rev-vdW-DF2//r²SCAN+rVV10 run on α-cristobalite SiO₂(101) with 4.9 single Si-OH groups per nm², reaction O-H* + SiH(NMe2)3 → O-SiH(NMe2)2* + HNMe2 (first ligand exchange), surface cell area 1.63 nm² (remark: r2SCAN+rVV10 missed its lab check on barriers) finished: activation barrier (from the adsorbed state) = 0.42 eV, transition-state energy (relative to the separated reactants) = -0.44 eV, reverse barrier (from the adsorbed products) = 0.89 eV, overall barrier (largest rise from any state to a later one, desorption included) = 0.42 eV
HSE06-D3(BJ)//r²SCAN+rVV10 with a ωB97M-V cluster correction run on silicon (100) surface in the 2×1 reconstruction with one fluorine atom at each end of every dimer, etch step (*Si)SiF3 + HCl(g) → *SiH + SiClF3(g) (HCl breaking the last Si-Si back bond; once the site has reacted with 2 F2), 1.18 nm² supercell (remark: r2SCAN+rVV10 missed its lab check on barriers) finished: activation barrier (from the adsorbed state) = 1.97 eV, transition-state energy (relative to the separated reactants) = 1.84 eV, overall barrier (largest rise from any state to a later one, desorption included) = 1.97 eV